DFT results

r²SCAN on r²SCAN+rVV10 geometries gives a Cl atom (bonded to Si) of intact adsorbed SiH2Cl2 on bare W(110) surface (areal coverage of 0.88 per square nanometer) (remark: at best metastable, as a reacted form is lower) a ground-state QTAIM charge of Cl of -0.75 e, an atoms-in-molecules (AIM) charge on Cl with the core vacancy present and its charge counted of -0.05 e and an increase in the adsorbate's Bader electron population with the core hole (an overestimate of the charge transfer) of 0.61.

r²SCAN on r²SCAN+rVV10 geometries gives a Cl atom (in Cl3Ti; bonded to Ti; Cl-Ti 2.17 Å) of the adsorbed product of the step TiCl4 → TiCl3* + Cl* on bare Ge(100) in the p(2×2) buckled-dimer reconstruction (areal coverage of 0.78 per square nanometer) (remark: the product may have lower forms) a ground-state QTAIM charge of Cl of -0.50 e.

r²SCAN on r²SCAN+rVV10 geometries predicts that a Cl atom (bonded to Si of the surface; Cl-surface Si 2.06 Å) of reacted Cl2 (split into 2 × Cl (on Si)) on Si0.5Ge0.5(100)-(2×1), with one Cl on each dimer atom (coverage 0.82 per nm²) (remark: one random arrangement of the alloy; other products may be lower) has a ground-state QTAIM charge of Cl of -0.72 e, an atoms-in-molecules (AIM) charge on Cl with the core vacancy present and its charge counted of -0.02 e and an increase in the adsorbate's Bader electron population with the core hole (an overestimate of the charge transfer) of 0.32.

r²SCAN on r²SCAN+rVV10 geometries gives a Cl atom (bonded to Ti, and to Hf of the surface) of intact adsorbed TiCl4 on amorphous HfO2 bearing 6.7 fluorine atoms per square nanometer (areal coverage of 0.84 per square nanometer) (remark: one small patch, and a learned potential made the glass; the surface is metastable, as it has a lower form; a bond of the surface opens) a ground-state QTAIM charge of Cl of -0.60 e, an atoms-in-molecules (AIM) charge on Cl with the core vacancy present and its charge counted of 0.04 e and an increase in the adsorbate's Bader electron population with the core hole (an overestimate of the charge transfer) of 0.17.

r²SCAN on r²SCAN+rVV10 geometries predicts that a Cl atom (bonded to Si; accepting 2 H bonds from O; one of 2 alike) of intact adsorbed SiH2Cl2 on AlN(0001) with three OH and one H2O per four outermost Al atoms, one on each (areal coverage of 1.00 per square nanometer) (remark: the slab has an unscreened polarization field; the surface is metastable, as it has a lower form; at best metastable, as a reacted form is lower; a bond of the surface opens) has a ground-state QTAIM charge of Cl of -0.75 e, an atoms-in-molecules (AIM) charge on Cl with the core vacancy present and its charge counted of 0.01 e and an increase in the adsorbate's Bader electron population with the core hole (an overestimate of the charge transfer) of 0.16.

DFT-r2SCAN gives Cl on S's site next to Nb on W's site in 2H-WS2 in P63/mmc (2H polytype, at the measured lattice, charge 0, atom: Cl with 2 W at 2.47 Å, 1 Nb at 2.50 Å and 4 S at 3.14 to 3.17 Å, part of the defect) a Cl Bader charge q (ground state) of -0.54 e.

r²SCAN on r²SCAN+rVV10 geometries gives a Cl atom (bonded to Mo, and to Pt of the surface; Cl-Mo 2.73 Å, Cl-surface Pt 2.34 Å) of intact adsorbed MoO2Cl2 on bare Pt(111) surface (areal coverage of 0.94 per square nanometer) (remark: partly dissociated, with a bond stretched by over 18%) a ground-state QTAIM charge of Cl of -0.42 e, an atoms-in-molecules (AIM) charge on Cl with the core vacancy present and its charge counted of 0.03 e and an increase in the adsorbate's Bader electron population with the core hole (an overestimate of the charge transfer) of 0.66.

r²SCAN on r²SCAN+rVV10 geometries gives a Cl atom (in Cl3Si; bonded to Si; Cl-Si 2.01 Å; one of 2 alike) of reacted SiCl4 (split into Cl3Si (on O) and Cl (on In)) on clean (111) facet of bixbyite-structured In2O3 (areal coverage of 0.56 per square nanometer) (remark: other products may be lower) a ground-state QTAIM charge of Cl of -0.72 e, an atoms-in-molecules (AIM) charge on Cl with the core vacancy present and its charge counted of 0.05 e, an increase in the adsorbate's Bader electron population with the core hole (an overestimate of the charge transfer) of 0.13 and a spread of the Cl 2p3/2 initial-state shifts across like atoms (highest minus lowest) of 0.06 eV.